Calculated properties

Q: What does a mean-field microkinetic model on rev-vdW-DF2 (worse than guessing on published processes) give for thermal ALD of Mo2N on Mo/N-terminated β-Mo2N(001) from MoI4, then N2H4 (doses: 10 Pa for 2 s then 100 Pa for 10 s, with 5 s purges) (remark: this model missed its lab check; the model lacks some of a nitride's states, so a lack of growth may be false; growth from the precursor alone may be false; saturation is unsure, as dense layers rebuild the surface; by-products leave only because the model's crowding weakens their binding; self-limited growth, off the film's composition)?
A: The net Mo growth per cycle at 300 °C is 2.6 atoms/nm² and the net N growth per cycle at 300 °C is 2.6 atoms/nm².

Task: estimate the result of a mean-field microkinetic model on optB88-vdW//rev-vdW-DF2 (worse than guessing on published processes) for Mo deposition on a Mo(111) substrate by thermal ALD with sequential exposures to (η5-C5H5)2MoH2 and O2 (doses: 10 Pa for 2 s then 100 Pa for 10 s, with 5 s purges) (remark: this model missed its lab check; the growth of metal is probably false, as such processes give oxides; the precursor already loosens a ligand as it lands; the model has no sink for the precursor's carbon, so any that stays limits growth; saturation is unsure, as dense layers rebuild the surface; self-limited growth, with solid MoO2 favoured).
Answer: net Mo growth per cycle at 300 °C 2.4 atoms/nm²

Q: What does a mean-field microkinetic model on RPBE//rev-vdW-DF2 (worse than guessing on published processes) give for the MoF5 → SiHCl3 → H2 thermal ALD cycle for MoSi2 on Si-terminated hex-MoSi2(10-11) (doses: 10 Pa for 2 s then 100 Pa for 10 s then 100 Pa for 10 s, with 5 s purges) (remark: this model missed its lab check; saturation is unsure, as dense layers rebuild the surface; self-limited growth, off the film's composition)?
A: The net Mo growth per cycle at 400 °C is 0.24 atoms/nm² and the net Si growth per cycle at 400 °C is 0.00 atoms/nm².

Q: What does a mean-field microkinetic model on optB88-vdW//rev-vdW-DF2 (worse than guessing on published processes) give for thermally activated (plasma-free) ALD of Mo5Si3 on Mo5Si3(110) with Si termination, half-cycles in the order MoO2Br2, SiH4 (doses: 10 Pa for 2 s then 100 Pa for 10 s, with 5 s purges) (remark: this model missed its lab check; some by-products' volatility is assumed; saturation is unsure, as dense layers rebuild the surface; no growth of Mo5Si3, with solid SiO2 favoured; that may be false, as this functional puts deposition too far uphill)?
A: The net Mo growth per cycle at 100 °C is 0.00 atoms/nm², the net Si growth per cycle at 100 °C is 0.00 atoms/nm², the net Mo growth per cycle at 200 °C is 0.00 atoms/nm², the net Si growth per cycle at 200 °C is 0.00 atoms/nm², the net Mo growth per cycle at 300 °C is 0.00 atoms/nm² and the net Si growth per cycle at 300 °C is 0.00 atoms/nm².

Task: estimate the result of a mean-field microkinetic model on optB88-vdW//rev-vdW-DF2 (worse than guessing on published processes) for thermally activated (plasma-free) ALD of Mo3Si on Mo3Si(110) with Si termination, half-cycles in the order Mo(PF3)6, SiH3CH3 (doses: 10 Pa for 2 s then 100 Pa for 10 s, with 5 s purges) (remark: this model missed its lab check; saturation is unsure, as dense layers rebuild the surface; no growth of Mo3Si, with solid C favoured; that may be false, as this functional puts deposition too far uphill).
Answer: net Mo growth per cycle at 100 °C 0.00 atoms/nm² and net Si growth per cycle at 100 °C 0.00 atoms/nm²